Calculated properties

DFT (r2SCAN) predicts that Ca3Cu4Ge4 (Immm, no. 71) has a Cu-site Vzz of -2.04 ×10²¹ V/m², an EFG asymmetry parameter η at the Cu site of 0.56, a magnitude of CQ(Cu) of 10.8 MHz and a max. NQR freq. (Cu) of 5.69 MHz.

DFT (r2SCAN) predicts that La12Co6Ag (Im-3, no. 204) has a La-site Vzz of -9.06 ×10²¹ V/m², an EFG asymmetry parameter η at the La site of 0.31, a magnitude of CQ(La) of 45.1 MHz, a max. NQR freq. (La) of 9.58 MHz, a Co-site Vzz of -3.55 ×10²¹ V/m² and an EFG asymmetry parameter η at the Co site of 0.17.

DFT (r2SCAN) predicts that Hf3Zr3ZnSb2 (P-62m, no. 189) has a Sb-site Vzz of 2.21 ×10²¹ V/m², an EFG asymmetry parameter η at the Sb site of 0.00, a magnitude of CQ(Sb) of 29.0 MHz and a max. NQR freq. (Sb) of 8.71 MHz.

DFT (r2SCAN) predicts that La2VIr4Si3 (P-4m2, no. 115) has a La-site Vzz of 5.69 ×10²¹ V/m², an EFG asymmetry parameter η at the La site of 0.77, a magnitude of CQ(La) of 28.3 MHz, a max. NQR freq. (La) of 5.69 MHz, a V-site Vzz of 0.91 ×10²¹ V/m² and an EFG asymmetry parameter η at the V site of 0.52.

DFT (r2SCAN) gives Ca4CuP3 (P63/mmc, no. 194) a Cu-site Vzz of 5.92 ×10²¹ V/m², an EFG asymmetry parameter η at the Cu site of 0.00, a magnitude of CQ(Cu) of 31.5 MHz and a max. NQR freq. (Cu) of 15.7 MHz.

r2SCAN+U gives Na2CaNpO4 (P2/m, no. 10) a Ca-site Vzz of 2.52 ×10²¹ V/m², an EFG asymmetry parameter η at the Ca site of 0.19, a magnitude of CQ(Ca) of 2.49 MHz and a max. NQR freq. (Ca) of 0.532 MHz.

DFT (r2SCAN) gives CaAgGa6 (P4/mmm, no. 123) a Ca-site Vzz of 0.22 ×10²¹ V/m², an EFG asymmetry parameter η at the Ca site of 0.00, a magnitude of CQ(Ca) of 0.218 MHz, a max. NQR freq. (Ca) of 0.047 MHz, an Ag-site Vzz of 3.60 ×10²¹ V/m² and an EFG asymmetry parameter η at the Ag site of 0.00.

DFT (r2SCAN) gives GaPOSe3 (P1) an O-site Vzz of 11.3 ×10²¹ V/m², an EFG asymmetry parameter η at the O site of 0.26, a magnitude of CQ(O) of 7.02 MHz and a max. NQR freq. (O) of 2.08 MHz.

DFT (r2SCAN) gives Sc2ZrZn3 (P4/mmm, no. 123) a Sc-site Vzz of -0.77 ×10²¹ V/m², an EFG asymmetry parameter η at the Sc site of 0.00, a magnitude of CQ(Sc) of 4.10 MHz, a max. NQR freq. (Sc) of 0.878 MHz, a Zr-site Vzz of 2.57 ×10²¹ V/m² and an EFG asymmetry parameter η at the Zr site of 0.00.

DFT (r2SCAN) gives Mg3PdAu (Cmcm, no. 63) a Pd-site Vzz of -1.63 ×10²¹ V/m², an EFG asymmetry parameter η at the Pd site of 0.12, a magnitude of CQ(Pd) of 26.0 MHz and a max. NQR freq. (Pd) of 7.77 MHz.

r2SCAN+rVV10 predicts that CaBi2 (I41/amd, no. 141) has a Ca-site Vzz of -0.41 ×10²¹ V/m², an EFG asymmetry parameter η at the Ca site of 0.85, a magnitude of CQ(Ca) of 0.404 MHz and a max. NQR freq. (Ca) of 0.080 MHz.

r2SCAN+rVV10 gives Cs3PbIn3Br8 (R-3m, no. 166) an In-site Vzz of 1.66 ×10²¹ V/m², an EFG asymmetry parameter η at the In site of 0.16, a magnitude of CQ(In) of 31.1 MHz and a max. NQR freq. (In) of 5.17 MHz.